Computed values

[r2SCAN meta-GGA] FeCo2Ga intermetallic (Fm-3m), Zn-on-Co substitution (ZnCo), x_Zn = 6.25%: density of states within about 0.4 eV of the Fermi level = 0.331 states/eV per atom, spin polarisation near the Fermi level = -0.56 %, net spin moment of the cell = 42.31 μB, largest spin moment on one atom = 2.950 μB
[optB88-vdW] Hf3TaAl2C2 (P3m1), neutral Hf vacancy (site 1 of 3), 32-atom cell: density of states within about 0.4 eV of the Fermi level = 0.361 states/eV per atom
[HSE06 hybrid DFT] V4GeSiN2 (P-6m2): density of states within about 0.4 eV of the Fermi level = 0.568 states/eV per atom
[SOGGA] TaW3Se8 (tantalum tungsten selenide) (Imm2), neutral W-on-Se antisite defect (WSe) (site 1 of 4), 24 atoms/cell: density of states within about 0.4 eV of the Fermi level = 0.125 states/eV per atom
[optB88-vdW] Pt2CuAl intermetallic (P4/mmm): density of states within about 0.4 eV of the Fermi level = 0.207 states/eV per atom
[r2SCAN meta-GGA] Ca2Au4Zn3Ga intermetallic (C222), Ni-on-Au substitution (NiAu) (site 3 of 3), site fraction 1/12: density of states within about 0.4 eV of the Fermi level = 0.403 states/eV per atom
[rMS-RPBEl] CaLa2Cu3 (P4/mmm), Hf substituting for La, 1 in 8: density of states within about 0.4 eV of the Fermi level = 0.782 states/eV per atom
[r2SCAN meta-GGA] Mg2ZnGa9 intermetallic (P4/mmm), neutral H interstitial (H_i), 24 atoms/cell: density of states within about 0.4 eV of the Fermi level = 0.305 states/eV per atom
[DFT (PBEsol)] Pd13Te3 (palladium telluride) (Fd-3m): density of states within about 0.4 eV of the Fermi level = 0.616 states/eV per atom
[N12] Pt2Pd5 intermetallic (C2/m), neutral Pd monovacancy (VPd) (next to 9 Pd and 3 Pt), 28 atoms/cell: density of states within about 0.4 eV of the Fermi level = 1.678 states/eV per atom
[r2SCAN+rVV10] Ag4Al7 intermetallic (P1), neutral Al-on-Ag antisite defect (AlAg) (site 3 of 4), 33 atoms/cell: density of states within about 0.4 eV of the Fermi level = 0.296 states/eV per atom
[HSE12] HfPdSn intermetallic (P6_3mc), neutral Sn-on-Hf antisite defect (SnHf), 36 atoms/cell: density of states within about 0.4 eV of the Fermi level = 0.170 states/eV per atom